Computed values

1. zincblende Si$_{0.5}$Ge$_{0.5}$, $\mathrm{Cr_{i}}$, an ordered alloy, charge +1, spin 5/2, about Td symmetry, nucleus: Cr with 4 Si at 2.51 Å and 6 Ge at 2.81 to 2.82 Å, part of the defect and with the most spin: DFT-HSE06 (remark: transition-metal guests' couplings missed their lab check; the orbital term is left out, and may be large) ⁵³Cr principal hyperfine coupling constant (smallest in magnitude) 18.7 MHz, intermediate-magnitude principal HFCC A$_{ii}$(⁵³Cr) 18.7 MHz, ⁵³Cr principal hyperfine coupling constant (largest in magnitude) 18.7 MHz, core spin-polarisation contribution to the ⁵³Cr Fermi contact term 43.7 MHz